DFT results

Substitutional magnesium on the manganese site (next to 6 Al and 6 Mn) in gamma2-Mn5Al8 (#160) (1 in 10) was studied in HSE06 hybrid DFT (remark: doubtful), where its total spin magnetic moment of the cell equals 29.89 μB.

A neutral Se vacancy (site 4 of 4) in NaCr5Se8 (C2/m) (28-atom cell) was studied in SCAN+rVV10, where its total spin magnetic moment of the cell equals 32 μB and its largest on-site spin moment equals 3.662 μB.

Within r2SCAN meta-GGA, Cl substituting for S in K2CuVS4 (Fddd) (1 in 16) is found to have a total spin magnetic moment of the cell of 1 μB and a largest on-site spin moment of 0.930 μB.

The neutral oxygen self-interstitial in FeAg2CuO4 (#10) (32-atom cell) was studied in N12 (remark: doubtful: the moment doesn't fit the electron count, so bands are partly filled on this k-mesh), where its total spin magnetic moment of the cell equals 8.521 μB and its largest on-site spin moment equals 3.655 μB.